Simulation summary

Cl6MgMn (R-3) was studied in GGA-PBE, where its formation energy per atom equals -1.16 eV atom⁻¹. B2Li2O5Zn (Cm) was studied in r²SCAN, where its formation energy per atom equals -2.33 eV atom⁻¹. Ag2InLu (Fm-3m) was studied in r²SCAN, where its formation energy per atom equals -0.35 eV atom⁻¹. CaNi2AlO6 (C2) was studied in r2SCAN+rVV10, where its formation energy per atom equals -2.11 eV atom⁻¹. Within r²SCAN, CsF3Sr (Pnma) is found to have a formation energy per atom of -3.67 eV atom⁻¹. Within r²SCAN, CsRu2P2 (I4/mmm) is found to have a formation energy per atom of -0.75 eV atom⁻¹. Within r2SCAN+U+rVV10, RbCoI4 (P-1) is found to have a formation energy per atom of -0.63 eV atom⁻¹. Within r²SCAN, FeMn2O6Ta (R3) is found to have a formation energy per atom of -2.29 eV atom⁻¹.